Simulation summary

With MACE-MPA-0 (machine-learned potential), we obtain for trigonal TiCoNi2Al2 in P3m1 a V/N of 12.4 A^3/atom. Calculations on cubic Mg2Sn (under 2 GPa) with PBE yield a lowest ω_opt(Γ) (< 0 if imaginary) of 215.1 cm^-1. Calculations on tetragonal ordered SrZr0.5Ti0.5O3 in P4/mcc with PBE yield a crystallographic density Dx of 5.174 g/cm^3, a mean NN distance of 2.127 Å, a cell length a of 5.664 Å and a c lattice constant of 8.209 Å. With MACE-MPA-0 (machine-learned potential), we obtain for tetragonal ordered Li2HfSi0.5Ge0.5O5 in P-4m2 a lowest ω_opt(Γ) (< 0 if imaginary) of -164.8 cm^-1. With LDA, we obtain for rhombohedral RuCoNi2Al4 in R-3m (under biaxial strain of -1.6% in the (0001) plane) a net magnetic moment μ of 0.00 μ_B/atom. Calculations on monoclinic NiAuIn2 in P2/m (under biaxial strain of +1.5% in the (100) plane) with PET-OMat-S (machine-learned potential) yield an E(ε) − E(0) of 3.078 meV atom⁻¹ and an average in-plane stress (σxx + σyy)/2 (tensile > 0) of 1.622 GPa. With AM05, we obtain for FeB-type TiSi in Pnma a V/N of 14.5 A^3/atom. With MACE-MPA-0 (machine-learned potential), we obtain for beta′-AgZn a bulk modulus of 87 GPa. With revPBE, we obtain for orthorhombic ordered AgGa0.5Al1.5 in Pmmm (under 3 GPa) a V/N of 19.5 A^3/atom. With rev-vdW-DF2, we obtain for cubic AgCu2Sn in F-43m a calculated VBM–CBM gap of 0.00 eV. With HSE06@PBE, we obtain for monoclinic ordered Si0.5Ge2.5N4 in Pm ([001] axis strained uniaxially by +1.5%) a calculated Eg (direct) of 3.941 eV. Calculations on a sheet of WS2 (+1% biaxial strain in its plane) with GFN1-xTB (tight binding) (remark: without LO-TO splitting) yield a top zone-centre optical mode of 443 cm^-1. With PBE, we obtain for a free-standing 2D crystal of GeGaSbTe4 (remark: doubtful: the gap is so narrow that the bands may be crossed or inverted) a calculated Eg (direct) of 0.475 eV. Calculations on hexagonal MoCo9 in P-6m2 with revPBE yield a net magnetic moment μ of 1.34 μ_B/atom. With RPBE, we obtain for trigonal GeSiCSn in P3m1 a ΔEf of 0.44 eV/atom. Calculations on 2H-CsNiF3 with PBE+U yield a ΔEf of -2.64 eV/atom.